DFT results

## Sc₅IrCu₄ in P4/mmm, #123, 193Ir nuclear gamma resonance (NGR) spectrum
r2SCAN results
Ir Mössbauer isomer shift with respect to iridium metal: 1.34 mm/s

## LaIrZnAl in R3m, #160, 193Ir nuclear gamma resonance (NGR) spectrum
r2SCAN results
Ir Mössbauer isomer shift with respect to iridium metal: 1.23 mm/s

## GeIrSe₄ in C2/m, #12, 193Ir nuclear gamma resonance (NGR) spectrum
r2SCAN+rVV10 results
Ir Mössbauer isomer shift with respect to iridium metal: -0.50 mm/s

## Ta₄W₃Ir in Pmmm, #47, 193Ir nuclear gamma resonance (NGR) spectrum
r2SCAN results
Ir Mössbauer isomer shift with respect to iridium metal: 1.30 mm/s